Formula & System & Theory & Remark & Result \\
\hline
(C_O + H) near the a-SiO$_{2}$/a-InGaZnO$_{4}$ interface (model 2) & d$_{int}$ = 1.9 Å (in a-InGaZnO$_{4}$, from interface #1) & HISS & one site in one model; the glass itself may hold the carrier; the passivant doesn't stay bonded at the defect; includes a wider rearrangement of the stack; an unsure charge correction; its depth differs with its charge; the same calculation in HSE06 missed its lab check & defect level (+7/-1) above E$_{V}$ of a-InGaZnO$_{4}$ 3.40 eV \\
fluorine interstitial close to the amorphous Al$_{2}$O$_{3}$/amorphous InGaZnO$_{4}$ interface & located 6.3 Å inside the amorphous InGaZnO$_{4}$ layer from interface 2, coordinated by 2 In at charge +1 and by 2 In + 1 Zn at charge -1 & HISS & one site in one model; a metastable level in HSE06; includes a wider rearrangement of the stack; the defect moves or rebonds away from this site; not converged with the cell's size; its depth differs with its charge; the same calculation in HSE06 missed its lab check & defect level (0/-1) above E$_{V}$ of a-InGaZnO$_{4}$ 1.26 eV \\